| Compound | Symmetry | Method | B0 [GPa] | measured |
|---|---|---|---|---|
| monoclinic CdCl4K2 | C2/m | PBEsol | 17 | - |
| trigonal Hf2Se6Zr | P-31m | r²SCAN+D3(BJ) | 35 | - |
| trigonal Br6GeSn2 | P-31m | r²SCAN+rVV10 | 17 | - |
| tetragonal NNiSiY | P4/nmm | MACE-MPA-0 (machine-learned potential) | 112 | - |
| V14PdIr | Pm-3m | PBEsol | 218 | - |
| monoclinic Ca3Co4Ga2 | C2/m | PET-OMat-S (machine-learned potential) | 64 | - |
| monoclinic SSe4TaTeZr2 | Cm | r²SCAN+D3(BJ) | 33 | - |
| CaMg2S3 | Immm | PET-OMat-S (machine-learned potential) | 66 | - |
| hexagonal Ga2PtRhTi2 | P-6m2 | PET-OMat-S (machine-learned potential) | 154 | - |
| tetragonal AlPdZr2 | P4/mmm | MACE-MPA-0 (machine-learned potential) | 115 | - |
| BaSrNiF6 | P3m1 | HSE06 | 77 | - |
| hexagonal Cu3La2Si | P6_3/mmc | PET-MAD-S 1.6 (machine-learned potential) | 76 | - |
| monoclinic As2Ge2Mg2PSb | C2 | PBEsol | 55 | - |
| monoclinic Hf2OZr | C2 | MACE-MPA-0 (machine-learned potential) | 170 | - |
| W2Mo4NbCrC8 | Cm | MACE-MPA-0 (machine-learned potential) | 382 | - |
| tetragonal NiPt2Zn | I4/mmm | PBEsol | 225 | - |
| AlGaPSb | Pm | r2SCAN | 68 | - |
| orthorhombic As3Sc5Se3 | Pmm2 | r2SCAN | 31 | - |
| NaCl-type HgTe | - | r2SCAN | 54 | HgTe (zincblende, F-43m): bulk modulus 43 GPa |
| trigonal AsGaInSb | P3m1 | SevenNet-l3i5 (machine-learned potential) | 42 | - |
| trigonal CHf6N | P312 | r2SCAN | 158 | - |
| orthorhombic Hf2Mo9Ti | Immm | r2SCAN | 218 | - |
| tetragonal CaF4Mg | I4_1md | PBEsol | 79 | - |
| monoclinic BaBr4H2Sr | Pm | PET-OMAD-S+D3(BJ) (machine-learned potential) | 24 | - |